We ran r2SCAN+rVV10 on the reaction Si2H6(g) → Si2H5* + H* (dissociative adsorption) at the two atoms of the upper terrace's last dimer (bare Si and bare Si) on clean Si(001)-(2×1) terraces separated by rebonded SB steps (4.73 nm² surface cell) (remark: the steps were kept buckled, though a level form with spins is lower in some methods) and found that its change in activation energy on including ZPE, with the adsorbed state as the initial state is 0.01 eV, its zero-point correction to E_TS, with the separated reactants as the zero of energy is 0.02 eV, its ΔZPE_ads before reaction is 0.01 eV and its zero-point vibrational energy (ZPVE) correction to the reaction energy of the product relative to the separated reactants is 0.05 eV. When the reaction O-HfCl3* + MeNH2 → O-HfCl2(NHMe)* + HCl (co-reactant's ligand exchange; following O-H* + HfCl4 → O-HfCl3* + HCl; the grafted Hf is bonded to one O and one OH of the surface) on α-cristobalite SiO2(101) surface with a single-silanol density of 4.9 nm⁻² (1.63 nm² surface cell) is calculated with r2SCAN+rVV10 (remark: the saddle may be that of another motion), the change in activation energy on including ZPE, with the adsorbed state as the initial state is -0.20 eV and the zero-point correction to E_TS, with the separated reactants as the zero of energy is -0.10 eV. When the reaction H2O(g) → OH* + H* (dissociative adsorption) at the two atoms of one dimer (bare Ge and bare Ge) on clean Si(001)-(2×1) (2.36 nm² surface cell) is calculated with r2SCAN+rVV10 (remark: the adsorbed state is at another site), the change in activation energy on including ZPE, with the adsorbed state as the initial state is -0.16 eV and the ΔZPE_ads before reaction is 0.10 eV.